First-principles data

HSE06 run on Sc5HfN5 (space group C2/m) finished: computed VBM–CBM gap = 0.00 eV
r2SCAN run on L12 TiPd3(221) finished: work function Φ = 4.47 eV
r2SCAN+rVV10 run on tetragonal AgHg2GaTe4 (space group I-4) finished: D_calc = 6.98 g/cm^3, energy above the convex hull of competing phases = 5 meV per atom, cohesive energy E_c = 2.44 eV atom⁻¹
RPBE run on tetragonal Zn3BeTe4(102) (space group I-42m) (remark: relaxed again to a volume 8% larger than its try's) finished: hydrogen adsorption energy calculated with the RPBE functional = 1.49 eV
r2SCAN run on Ca3Ga4O9 (space group Cmm2), (221) surface finished: surface formation energy = 1.33 J/m^2
r2SCAN run on Ba2Cd3Bi4 (space group Cmce) finished: volume = 32.3 Å3/atom
r2SCAN+rVV10 run on monoclinic CsBaNbSe4 (space group P21/m) finished: crystal elongation from the Wulff construction = 1.19, equilibrium morphology flatness = 1.382, area fraction of the dominant facet family in the Wulff shape = 32 %, average surface energy of the equilibrium crystal shape = 0.26 J/m^2, E_f of a 5 nm nanoparticle = -1.469 eV atom⁻¹, Wulff shape sphericity Ψ = 0.87
r2SCAN (on a learned potential's structures, which DFT didn't relax again where its forces were small, with any size correction from that potential's own relaxations) run on β-NaFeO2-type zinc germanium nitride finished: copper interstitial migration energy along the most favorable pathway = 0.432 eV
r2SCAN+D4 run on orthorhombic ScTe3 (space group Cmcm) finished: formation energy per atom = -0.81 eV atom⁻¹
derived from a search for surface states (r2SCAN) run on orthorhombic CdSiN2 (space group Pna21) finished: semilocal E_g(surface)/E_g(bulk) = 76 %
r2SCAN run on TaNb2B4 (space group Immm), interstitial C finished: binding energy of a single interstitial C atom = -2.75 eV, ΔV_rel(C_i) = 9.2 Å3, net cell magnetic moment change ΔM for one added C atom = 0.00 μB
r2SCAN+rVV10 run on orthorhombic Sb3AsS6 (space group Pmc21) finished: E_b (hydrogenic donor) = 5.0 meV, effective Bohr radius of a hydrogenic donor = 30.6 Å, ε_static (point-charge screening) = 52.3
r2SCAN+rVV10 run on hexagonal Sc10Ge3Te3(10-10) (space group P-62m) finished: work function Φ = 3.98 eV
HSE06 run on CdIn4As4Se (space group R3m) finished: computed smallest direct band-gap energy E_g,dir = 0.43 eV, computed fundamental gap including spin–orbit effects = 0.30 eV
r2SCAN run on cubic LiAg26F27(100) (space group Fm-3m) finished: surface formation energy = 0.34 J/m^2
r2SCAN run on monoclinic ordered Ba3.75Ca0.25OF6(20-3) (space group Cm) finished: surface formation energy = 0.38 J/m^2
r2SCAN run on Sr3Zr4Sn(AsO4)8 (space group Cm), (10-1) surface finished: surface formation energy = 0.53 J/m^2
r2SCAN run on hexagonal MnBe2(10-13) (space group P63/mmc) finished: surface formation energy = 2.73 J/m^2
r2SCAN run on orthorhombic PbHoCuSe3 (space group Pnma) finished: volume = 24.2 Å3/atom
HSE06 run on Ag2ZnSiO4 (space group Pc) finished: formation energy per atom = -1.52 eV atom⁻¹
HSE06, as a correction to r2SCAN+rVV10 run on double perovskite Ba2ScTaO6(100) (remark: from the mean of two faces 2.3 eV apart) finished: E_vac − E_VBM (HSE06) = 5.71 eV, E_vac − E_C (HSE06) = 1.01 eV
r2SCAN run on monoclinic Sc6N5 (space group C2/m), He_{i} finished: net cell magnetic moment change ΔM for one added He atom = 0.00 μB
r2SCAN (on a learned potential's structures, which DFT didn't relax again where its forces were small, with any size correction from that potential's own relaxations) run on NaCaTiTaO6 (space group Pc) finished: 3D percolation barrier for interstitial H migration = 0.552 eV
r2SCAN run on tetragonal YZrSn (space group I4/mmm) finished: formation energy per atom = -0.68 eV atom⁻¹
r2SCAN run on monoclinic Lu2WO6(013) (space group P2/c) finished: IP = 6.60 eV
r2SCAN run on orthorhombic Ca2NbO4 (space group Pbam) finished: D_calc = 4.38 g/cm^3, energy above the convex hull of competing phases = 75 meV per atom
r2SCAN run on thortveitite (scandium disilicate) finished: formation energy per atom = -3.44 eV atom⁻¹
r2SCAN run on Zr5Si4 (space group Pnma), (101) surface finished: surface formation energy = 1.90 J/m^2
r2SCAN run on CuAu-ordered copper gallium telluride finished: modulus of rigidity = 28 GPa, tensile modulus = 71 GPa [experiment: CuGaTe2 (chalcopyrite, I-42d): Young's modulus 60.4 GPa (ultrasound)]
r2SCAN+rVV10 run on tetragonal Al2SiTe (space group P-4m2) finished: D_calc = 3.32 g/cm^3, energy above the convex hull of competing phases = 49 meV per atom, cohesive energy E_c = 3.87 eV atom⁻¹
r2SCAN run on orthorhombic ordered Mg7Sn0.125Si0.875N6 (space group F222) finished: net spin moment = 0.00 μ_B/atom
r2SCAN+U+rVV10 run on monoclinic Ni2Mn3O8 (space group C2/m) finished: bulk modulus B = 161 GPa